First-principles data

We ran r2SCAN on the (010) facet of Cu1 Hg2 In1 Se4 (space group Cm) (10.5 Å thick film) and found that its ionization potential is 5.07 eV. We ran v2-sregTM on the (100) surface of MgAg2Cu (space group I-4m2) (3.9 Å film) and found that its D(E) averaged from about 0.2 eV below to about 0.2 eV above EF is 0.395 states/eV per atom.